Calculated properties

- 4H-SiC in P63mc, Sc on Si's site next to Sc on Si's site, 4H polytype, charge -1, spin 1/2, on the quasi-cubic site of Si and the quasi-cubic site of Si, about C1 symmetry, nucleus: C with 4 Si at 1.87 to 1.90 Å, 2.92 Å from the atom with the most spin: PBEsol on HSE06 geometries isotropic ¹³C hyperfine coupling constant 6.80 MHz, b(¹³C) (where A∥ = a + 2b) 2.05 MHz, Voronoi spin population of the atom 0.018 electrons
- diamond (C), substitutional Be, charge -1, spin 1/2, about C3v symmetry, nucleus: C with 4 C at 1.53 to 1.55 Å, 4.02 Å from the atom with the most spin, mean of 3 alike: DD-PBE0 on HSE06 geometries isotropic ¹³C hyperfine coupling constant 6.60 MHz, b(¹³C) (where A∥ = a + 2b) 2.77 MHz, Voronoi spin population of the atom 0.019 electrons